DFT results

HSE12s gives a neutral carbon interstitial defect (C_i) in W13Ta3 (Amm2) (32 atoms/cell) a mean density of states in a window of roughly ±0.4 eV centred on E_F of 0.301 states/eV per atom.

r²SCAN-L predicts that Bi2AgPd9 (P4/mmm) has a mean density of states in a window of roughly ±0.4 eV centred on E_F of 0.644 states/eV per atom.

LDA predicts that a neutral copper-site vacancy (V_Cu) in Al4CuNi2Co (P4mm) (32 atoms/cell) has a mean density of states in a window of roughly ±0.4 eV centred on E_F of 0.423 states/eV per atom, a near-E_F spin polarization of 2.42 % and a maximum local spin moment of 0.333 μ_B.

SOGGA predicts that Sn2Cu3Ni3 (Pmmm) has a mean density of states in a window of roughly ±0.4 eV centred on E_F of 0.523 states/eV per atom.

r²SCAN predicts that Ga2Zn4Ca5Sr (P3m1) has a mean density of states in a window of roughly ±0.4 eV centred on E_F of 0.565 states/eV per atom and a ΔH_mix relative to Ca3Zn2Ga (P-3m1) and Sr3Zn2Ga (P-3m1) of 10.55 meV/atom.

LDA gives Al2In6N5P3 (Cm) a mean density of states in a window of roughly ±0.4 eV centred on E_F of 0.040 states/eV per atom.

r²SCAN+SOC gives AlZr2 (Cmcm) a mean density of states in a window of roughly ±0.4 eV centred on E_F of 0.870 states/eV per atom.

r²SCAN predicts that neutral antisite niobium on the magnesium sublattice (Nb_Mg) in Pt2NbMg (P4/mmm) (32 atoms/cell) has a mean density of states in a window of roughly ±0.4 eV centred on E_F of 0.519 states/eV per atom.

GGA-PBEsol gives a nitrogen-for-oxygen substitution (N_O) in ZrHf3O (Pm-3m) (on 1 of 8 sublattice sites) a mean density of states in a window of roughly ±0.4 eV centred on E_F of 0.746 states/eV per atom.

HSE gives a titanium-for-zirconium substitution (Ti_Zr) in NbZr4C4 (I4/m) (on 1 of 16 sublattice sites) a mean density of states in a window of roughly ±0.4 eV centred on E_F of 0.344 states/eV per atom.

HSE predicts that a neutral Zr-on-Fe antisite in ScZr2Fe (P4mm) (32-atom cell) has a mean density of states in a window of roughly ±0.4 eV centred on E_F of 0.720 states/eV per atom, a near-E_F spin polarization of -1.13 %, a total spin magnetic moment of the cell of 6.361 μ_B and a maximum local spin moment of 2.669 μ_B.

TM gives an iridium-for-aluminum substitution (Ir_Al) (site 3 of 3) in Al5W (P6_322) (on 1 of 30 sublattice sites) a mean density of states in a window of roughly ±0.4 eV centred on E_F of 0.282 states/eV per atom.